Computed values

At the DFT (r2SCAN) level, B in place of Si at the (011) twin boundary in C54-phase TiSi2 (solute loading 3.53 atoms nm⁻², a the shortest axis, c the longest) shows a shortest B-Si distance of 2.06 Å, a shortest B-Ti distance of 2.39 Å, a Bader charge of the B solute of -1.17 e and an expansion normal to the boundary, relative to the clean one of -0.15 Å. At the DFT (r2SCAN) level, a twinned bicrystal of MnP-type NiSi with boron in the interstices of its (110) twin boundary (solute coverage 1.47 atoms/nm²) shows a shortest B-Si distance of 1.96 Å, a shortest B-Ni distance of 1.99 Å, a Bader charge of the B solute of -1.43 e and an expansion normal to the boundary, relative to the clean one of 0.13 Å.